First-principles data

crystal; system; functional; remark; formation energy of the charge -1 defect at its most stable site as an OH group with two electrons trapped alongside [eV]
H at an interstitial site in amorphous In-Ga-Sn oxide (In:Ga:Sn = 4:1:1 at. ratio); 155-atom sample no. 1, Fermi level at the conduction band minimum, against ½H2; r²SCAN; "a learned potential made the glass; not checked against measurements; the trap may ionise in a larger cell"; 0.26